Q: What does derived from G₀W₀@HSE06 give for Mg3CdTe4 (P-43m)?
A: The one-shot GW bandgap correction ΔEg on top of HSE06 is 0.73 eV.